Calculated properties

Compound, Symmetry, Functional, "E_onset (direct absorption, α = 1/μm) [eV]", Computed absorption onset relative to the band gap [eV], "E_onset (direct absorption, α = 10/μm) [eV]", α_dir(589 nm) [per μm], "Ideal solar cell efficiency η (thickness L = 0.5 μm, direct absorption) [%]"
orthorhombic SrCrSn2F8, No. 47, r²SCAN+U shifted to the HSE06 gap, 4.04, 0.40, 5.16, 0.00, 0.1